Calculated properties

AM05 predicts that PbVO2H (P4/mmm) (on the lattice of BaVO2H) has a D(E) averaged from about 0.2 eV below to about 0.2 eV above E_F of 0.454 states/eV per atom, a spin polarisation in the vicinity of the Fermi level of 48.97 % and a maximum local spin moment of 1.515 Bohr magnetons.
HISS predicts that NaLiO (Cmmm) has a volume per atom of 12.3 A^3/atom.
HSE06+D3(BJ) predicts that 1T-NbSe2 (P-3m1) (at 4 GPa) has a lowest q = 0 optical phonon frequency ν_opt (minus sign if imaginary) of 168.2 cm-1.
PBEsol gives Mg2ZnSSe2 (Imm2) a volume per atom of 23.6 A^3/atom.
r2SCAN gives CsRbV2N4 (F-43m) a largest normal-mode wavenumber at the simulation cell's Brillouin-zone center of 1061 cm-1 and an energy relative to the composition-weighted average of RbVN2 and CsVN2 in their I-42d forms of -0.108 meV per atom.
PBEsol predicts that KBa2PO (P4/mmm) has a volume per atom of 27.2 A^3/atom.
DD-r2SCANH gives Rb2Cs2ThO4 (C2/m) a calculated band gap of 4.10 eV.
HSE06 gives ZnInAlTe4 (I-4) a volume per atom of 32.9 A^3/atom.